Simulation summary

Calculations on the gas-phase reaction HfCpCl3 + Si(NH2)4 → Hf(NH2)CpCl2 + SiCl(NH2)3 (second reactant: a molecular model of an amino group; surface modeled: silicon nitride) with ωB97X-D3(BJ) (remark: another of the model's groups binds in the highest saddle, which may lie too low) yield a S(TS) − S(separated reactants) at 298 K and 1 bar on the singlet spin surface of -213.9 J/(mol K) and a vibrational zero-point component of Δ‡H on the singlet PES referenced to the separated reactants of 10.9 kJ/mol.
With r²SCAN+rVV10, we obtain for polar orthorhombic (Pca21) HfO2 with Ce on 37.5% of the cation sites (stress-free, one quasi-random Hf20Ce12O64 cell) (remark: the polar phase is strongly distorted) a lattice parameter a of 5.338 Å, a cell length b of 5.194 Å and a lattice constant c of 5.216 Å.
With r²SCAN+rVV10, we obtain for (2,4-dimethylpentadienyl)(ethylcyclopentadienyl)ruthenium adsorbed on a full inhibitor layer of (dimethylamino)trimethylsilane (bound by SiMe3(NMe2) + H* → SiC3H9* + C2H7N; 2.8 per nm²), less one molecule per cell, on amorphous SiO2 with 4.1×10¹⁴ OH/cm² (1.45 nm² surface unit cell) (remark: one patch of a glass that a learned potential made; the slab has a lower form) a smallest separation between an Ru atom of the molecule and an H atom of an inhibitor of 3.07 Å, a vertical distance of the precursor's Ru above the undisturbed layer's highest heavy atom of 1.3 Å and a net Bader charge of the adsorbed molecule of 0.01 e.
Calculations on the gas-phase dissociative electron attachment e⁻ + TiF4(NMe3) → TiF3(NMe3) + F⁻ with PBE0-D3(BJ)//ωB97X-D3(BJ) (remark: not checked against measurements) yield a thermochemical onset at 0 K of 2.05 eV.
With PBEsol ΔSCF on r²SCAN geometries, we obtain for the Se-Sb pair (Se_Si–Sb_Si) in silicon-I (charge +1, atom: Se with 3 Si at 2.40 Å, part of the defect) (remark: such values missed their lab check, which had only other elements; one k-point can split like atoms by about 0.3 eV; less sure, as charge may have moved towards the hole) a Se 3d core-level binding energy shift relative to substitutional Se on the Si site in charge state 0 of 0.06 eV.
With RPBE, we obtain for the Σ59 (553)[1-10] symmetric tilt grain boundary in bcc Mo (remark: the same calculation in r2SCAN missed its lab check) a grain-boundary energy, γGB of 1.915 J m-2.
With B3LYP-D4/C-PCM with no outer waters, we obtain for [Ni(C6H15NO3)(H2O)2]2+ in water (octahedral, triplet, ligand bound by 3 alcohol OH and 1 amine N, protonated at coordinated alcohol O ×3; ligand, in any protonation state: triethanolamine) an O–H distance for the bond involving the most positive hydrogen atom of 0.971 Å, a zero-point energy of 724.6 kJ/mol and a Ni coordination number of 6.
Calculations on MoO2I2 adsorbed on Si-terminated Mo3Si(110) with r²SCAN+rVV10//rev-vdW-DF2 (remark: the same calculation in rev-vdW-DF2 missed its lab check on binding energies) yield an adsorption Gibbs free energy ΔG_ads(T, p) at T = 200 °C and p = 10 Pa, harmonic approximation of -2.68 eV, an adsorption Gibbs free energy ΔG_ads(T, p) at T = 300 °C and p = 10 Pa, harmonic approximation of -2.38 eV and an adsorption Gibbs free energy ΔG_ads(T, p) at T = 400 °C and p = 10 Pa, harmonic approximation of -2.07 eV.
Calculations on the reaction cod* → cyclo[CH2CH2CHCHCH2CHCHCH]* + H* on Rh(211) (cod: 1,5-cyclooctadiene) with RPBE//rev-vdW-DF2 yield an activation barrier relative to the adsorbed reactant of 0.59 eV and a TS energy vs. gas-phase reactant of -0.36 eV.
With ωB97M-V//PBE0-D3(BJ), we obtain for the gas-phase reaction Zn(NEtMe)2 → Zn(NHMe)(NEtMe) + C2H4 (remark: not checked against measurements) a ΔH‡_298K for a single step of 267.6 kJ/mol, a GTS − G_reactants at 298 K and 1 bar, single step of 267 kJ/mol, a GTS − G_reactants at 500 K and 1 bar, single step of 266 kJ/mol and a GTS − G_reactants at 700 K and 1 bar, single step of 265 kJ/mol.
Calculations on a Ga atom (bonded to 4 O; 3.27 Å from the defect) at interstitial H (charge +1; as a hydroxyl; nearest metals Zn at 2.4 Å, Zn at 2.5 Å, In at 2.6 Å, Zn at 2.7 Å and Zn at 3.0 Å) in amorphous In-Ga-Zn-O (In:Ga:Zn = 1:3:2) with r²SCAN (remark: such values missed their lab check; a learned potential made the glass) yield a gallium-71 quadrupolar coupling C_Q of -9.5 MHz and an asymmetry ηQ of the quadrupole coupling tensor of 0.85.
With HSE06 on r²SCAN geometries, we obtain for an O atom (bonded to 1 In and 2 Ga; 3.24 Å from the defect) at interstitial H (charge +1; as a hydroxyl; nearest metals Zn at 2.4 Å, In at 2.6 Å, Ga at 2.6 Å, In at 2.8 Å and In at 2.9 Å) in a-InGaZnO4 (cooling rate 270 K/ps) (remark: such values missed their lab check; a learned potential made the glass) a ¹⁷O quadrupolar coupling constant C_Q of 3.86 MHz.
Calculations on hydroxylated wurtzite ZnO(0001), with 5.6 bridging OH per nm², after adsorbing 0.9 HF per nm² (1.08 nm² cell) with RPBE//r²SCAN+rVV10 (remark: a rebuilt layer, which a real surface needn't reach; the polar slab has an unscreened field) yield a vacuum-level shift ΔE_vac from the unmodified surface, with the slab-interior potential as reference of 0.94 eV.
With PBE0-D3(BJ)//ωB97X-D3(BJ), we obtain for the fragmentation of an isolated AuCl(NH3) molecule into AuCl⁻ and NH3 upon electron attachment (remark: not checked against measurements) a thermochemical onset at 0 K of -0.13 eV.
Calculations on an In atom (bonded to 6 O at 2.05 to 2.28 Å) in amorphous In-Ga-Zn oxide (In:Ga:Zn = 10:1:1) (defect-free, quenched sample 2) with r²SCAN (remark: such values missed their lab check, which had only other elements; a learned potential made the glass) yield an indium-115 quadrupolar coupling C_Q of -323 MHz and an asymmetry ηQ of the quadrupole coupling tensor of 0.57.
Calculations on an O atom (bonded to 3 In and 1 Zn; 2.74 Å from the defect) at interstitial H (charge -1; as H on metal; nearest metals In at 1.9 Å, Zn at 1.9 Å, Zn at 2.4 Å, In at 2.5 Å and Ga at 3.2 Å) in amorphous In-Ga-Zn-O (In:Ga:Zn = 5:1:6) with LAK on r²SCAN geometries (remark: such values missed their lab check; a learned potential made the glass; usually not the lowest form at this charge) yield a ¹⁷O quadrupolar coupling constant C_Q of 2.49 MHz.
Calculations on Si_Pd-V_Pd pair in palladium silicide (Pd2Si) in P-62m with RPBE + transition-state theory with r²SCAN vibrations (remark: the same calculation in r2SCAN missed its lab check on diffusion in compounds; its lowest form is 2 × Pd vacancy plus Si interstitial; the vibrations may not be converged with the k-points; a lower path may exist; the crystal distorts easily, so it may depend on the cell; may be far off, as the crystal is nearly unstable) yield a base-10 logarithm of the point-defect diffusivity (cm²/s) at 300 °C for migration within the basal plane of -10.5.
With r²SCAN+rVV10, we obtain for SiH4 on hydroxylated h-La2O3(0001) (10.0 OH/nm²) (0.83 intact molecules per nm²) (remark: one of several forms of this termination; the surface is metastable, as it has a lower form) a Bader net charge on the adsorbed molecule or its fragments of 0.00 e and an adsorption-induced vacuum level shift of 0.87 eV.
Calculations on polar Pca2₁ orthorhombic Hf0.5Zr0.5O2 ((001)-oriented film at -2% epitaxial strain, biaxial, one Hf16Zr16O64 special quasirandom structure, uniform switching through the Pbcm phase, oxygen ions passing through the cation planes) with HSE06 on r²SCAN+rVV10 geometries (remark: not checked against measurements) yield a barrier height for polarization switching of 170.1 meV per formula unit.
Calculations on the bound vacancy–chlorine pair in ruthenium (Ru) in P6_3/mmc with r²SCAN+rVV10 on rescaled r²SCAN geometries (remark: not checked against measurements; the small cell strains the interstitial, raising its energy) yield a common logarithm of the vacancy content per matrix atom that puts half of the Cl in Cl–vacancy complexes at 100 °C of -84.6, a common logarithm of the vacancy content per matrix atom that puts half of the Cl in Cl–vacancy complexes at 400 °C of -47.3 and a common logarithm of the vacancy content per matrix atom that puts half of the Cl in Cl–vacancy complexes at 800 °C of -30.0.
Calculations on the gas-phase dissociative ionization e⁻ + CuI → Cu + I⁺ + 2 e⁻ with CCSD(T)//ωB97X-D3(BJ) (remark: not checked against measurements; includes a large, rough spin-orbit shift) yield a thermochemical onset at 0 K of 13.04 eV.
With transition-state theory on HSE06-D3(BJ)//r²SCAN+rVV10, we obtain for the reaction O-H* + RuCpEt(CO)2 → O-Ru(C5H5)(CO)2* + C2H6 (RuCpEt(CO)2 = dicarbonyl(cyclopentadienyl)(ethyl)ruthenium) on amorphous WO3 with 4.1 OH per nm² (a model of tungsten's native oxide) (1.46 nm² cell, gas at 10 Pa) (remark: r2SCAN+rVV10 missed its lab check on sticking probabilities; a lower path may exist; one patch of a glass that a learned potential made) an Arrhenius activation energy at 250 °C, relative to the adsorbed state of 0.65 eV, a log10 of the rate constant from the adsorbed state in s⁻¹ at 250 °C of 6.9, a log10 of the reverse rate constant in s⁻¹ at 250 °C of -5.6 and a log10 of the probability of reaction per gas-surface collision at 250 °C of -3.2.
Calculations on an O atom (bonded to 3 Al at 1.85 to 1.90 Å; 2.4 Å from the defect's centre; 1.3 Å into the amorphous Al2O3 from the interface at the N face (000-1) of Al0.25Ga0.75N) at an O vacancy (charge +1; spin moment 1 μB; 3.2 Å into the amorphous Al2O3 from the interface at the N face (000-1) of Al0.25Ga0.75N) in a stack of Al2O3 film on the Al0.25Ga0.75N(0001) substrate with r²SCAN ΔSCF on HSE06 geometries (remark: atoms' shifts narrowly missed their lab check; one small model of the interface; the glass has partly ordered; the mean of any spin-split line) yield an O 1s chemical shift relative to the same atom in the absence of the defect of 0.57 eV.
Calculations on polar orthorhombic (Pca21) HfO2 with Cr on 18.8% of the cation sites and compensating vacancies on 4.69% of the O sites (stress-free, one quasi-random Hf26Cr6O61 cell, single domain, axis 1 the long one and 3 along the polarization as counted from fluorite) with HSE06 (remark: not checked against measurements) yield a stress-form piezoelectric constant (e33) of -1.89 C m⁻², a stress-form piezoelectric constant (e31) of -1.46 C m⁻², a stress-form piezoelectric constant (e32) of -1.00 C m⁻², a stress-form piezoelectric constant (e15) of -0.31 C m⁻² and a stress-form piezoelectric constant (e24) of 0.31 C m⁻².